DFT results

surface-hydroxylated m-HfO2(-111) (2.3 OH_t and 2.3 OH_br per nm²), C atom (in C6H17HfN2; bonded to 3 H and N; one of 2 alike) of the adsorbed product of the step O-Hf(NEtMe)3* → O-HfH(NEtMe)2* + MeN=CHMe (earlier: Hf(NEtMe)4 binds at O-H and loses NEtMe as HNEtMe), surface concentration Γ = 0.76 nm⁻²; HSE06 ΔSCF on r2SCAN+rVV10 geometries (remark: its lab check passed, but had no case like this; the product may have lower forms); C 1s binding energy (referenced to the vacuum level of the adsorbate-free surface, calibrated to one measured line): 290.58 eV
SiO2(101) (α-cristobalite, single SiOH: 4.9 nm⁻²), C atom (in C2H2; bonded to H and C, and to O of the surface) of reacted C2H2 (turned into C2H3O (with OH from the slab, on Si)), surface concentration Γ = 0.61 nm⁻²; HSE06 ΔSCF on r2SCAN+rVV10 geometries (remark: its lab check passed, but had no case like this; other products may be lower); C 1s binding energy (referenced to the vacuum level of the adsorbate-free surface, calibrated to one measured line): 292.28 eV
hydroxylated wurtzite ZnO(0001) (5.6 bridging OH/nm²), C atom (in C2H6Al; bonded to 3 H and Al; C-Al 1.96 Å) of reacted AlMe2Cl (split into C2H6Al (on O) and Cl (on Zn)), surface concentration Γ = 0.92 nm⁻²; r2SCAN ΔSCF on r2SCAN+rVV10 geometries (remark: its lab check passed, but had no case like this; the slab has an unscreened polarization field; the slab's own field lowers the top's lines by roughly 0.2 eV against the substrate's; other products may be lower); C 1s binding energy (referenced to the vacuum level of the adsorbate-free surface, calibrated to one measured line): 286.30 eV
a-Al2O3 (7.2 OH/nm²), C atom (bonded to 3 H and C; one of 3 alike) of intact adsorbed tBuOH, surface concentration Γ = 0.90 nm⁻²; PBEsol ΔSCF on r2SCAN+rVV10 geometries (remark: one small patch, and a learned potential made the glass; the surface is metastable, as it has a lower form); C 1s binding energy (referenced to the vacuum level of the adsorbate-free surface, calibrated to one measured line): 290.68 eV